Task: estimate the RPBE result for Hf₅ZrN₆ (space group P-6m2, #187) ((11-20)-plane biaxial strain: -3.6%, cell clamped out of plane).
Answer: calculated band gap 0.00 eV

Task: estimate the GW (G₀W₀@PBE) result for Hf₂TiO₆ (space group P-3m1, #164).
Answer: calculated band gap 3.41 eV

Task: estimate the HSE06@PBE result for Ca3SbN (space group Pm-3m) (+2% uniaxial strain along [110], other dimensions held).
Answer: calculated band gap 1.32 eV

Task: estimate the PBE result for rock-salt ScN ((001)-plane biaxial strain: -3%).
Answer: calculated band gap 0.00 eV
In experiments on unstrained ScN (Fm-3m), the band gap is 0.9 eV.

Task: estimate the PBE result for an atomically thin sheet of InS (-1.6% in-plane uniaxial strain perpendicular to the shortest lattice vector).
Answer: calculated band gap 1.79 eV

Q: What does PBE+D3(BJ) give for In₆Ga₂Se₅S₃ (space group Pm, #6) ((001)-plane biaxial strain: -1.6%)?
A: The calculated band gap is 0.86 eV.

Q: What does HSE06 give for HfZr3O8 (space group P-4m2) (-0.8% biaxial strain in the (001) plane)?
A: The calculated band gap is 5.88 eV.

Q: What does PBE give for InGaO3 (space group Cm)?
A: The calculated band gap is 1.05 eV.
Experimentally, InGaO3 (β-Ga2O3 type, C2/m) has a band gap of 3.3 eV (approximate).

Task: estimate the GW (G₀W₀@PBE) result for InGaAl₂N₄ (space group P-42m, #111) ((001)-plane biaxial strain: +1%).
Answer: calculated band gap 3.04 eV

Q: What does LDA give for chalcopyrite CuTlSe₂ ((110)-plane biaxial strain: -2.25%)?
A: The calculated band gap is 0.00 eV.

Q: What does HSE06@PBE give for SnWO₅ (space group I4mm, #107)?
A: The calculated band gap is 3.88 eV.

Q: What does PBE0 give for AlN (space group F-43m)?
A: The calculated band gap is 5.27 eV.
When it is measured, the band gap is 5.34 eV (zincblende).